We ran isotropic Eliashberg theory in r²SCAN on CaZr2MoIn2 in P4/mmm, No. 123 (spin-orbit: if heavy) and found that its superconducting temperature by isotropic Eliashberg theory in r2SCAN, with any correction for spin-orbit coupling is 1.3 K. We ran isotropic Eliashberg theory in r²SCAN on Sr2La in P4/nmm, No. 129 (spin-orbit: if heavy) and found that its superconducting temperature by isotropic Eliashberg theory in r2SCAN, with any correction for spin-orbit coupling is 0.5 K. We ran isotropic Eliashberg theory in r²SCAN on perovskite LiNiH3 (spin-orbit: if heavy) and found that its superconducting temperature by isotropic Eliashberg theory in r2SCAN, with any correction for spin-orbit coupling is 0.0 K. We ran isotropic Eliashberg theory in r²SCAN on TiTc3 in Fm-3m, No. 225 (spin-orbit: if heavy) and found that its superconducting temperature by isotropic Eliashberg theory in r2SCAN, with any correction for spin-orbit coupling is 10.8 K.